Simulation summary

Task: estimate the B2GP-PLYP-D3(BJ)//ωB97X-D3(BJ) result for the gas-phase ion-pair formation e⁻ + ZnCl(NEtMe) → ZnCl⁻ + NEtMe⁺ (rearranged) + e⁻ (remark: not checked against measurements).
Answer: 0 K thermochemical threshold energy 5.98 eV

Task: estimate the PBE0-D3(BJ)//ωB97X-D3(BJ) result for the gas-phase dissociative ionization e⁻ + TaF5(NCMe) → TaF4(NCMe)⁺ + F + 2 e⁻ (NCMe: acetonitrile) (remark: not checked against measurements).
Answer: 0 K thermochemical threshold energy 12.10 eV

Task: estimate the r2SCAN-D4//ωB97X-D3(BJ) result for F⁻ formation from gaseous CF$_{3}$CF=CHF by electron-induced ion-pair dissociation, leaving CHFCFCF$_{2}$⁺ (parent molecule: (Z)-1,2,3,3,3-pentafluoropropene) (remark: not checked against measurements).
Answer: 0 K thermochemical threshold energy 9.46 eV

Q: What does B2GP-PLYP-D3(BJ)//ωB97X-D3(BJ) give for the electron-induced loss of a singly charged bromine cation from gas-phase GaHBr leaving neutral GaH and 2 free electrons (remark: not checked against measurements)?
A: The 0 K thermochemical threshold energy is 14.07 eV.